Computed values

[r²SCAN ΔSCF on r²SCAN+rVV10 geometries] Ru(0001) slab with H adatoms in threefold fcc sites at full monolayer coverage, In atom (in a molecule with no bond to the surface; bonded to 3 C) of intact adsorbed InMe3, at a coverage of 0.99/nm² (remark: not checked against measurements): initial-state part of the In 3d5/2 shift (relative to In bonded to 3 C in gaseous InMe3, after adding the adsorbate-free surface's work function) = -0.02 eV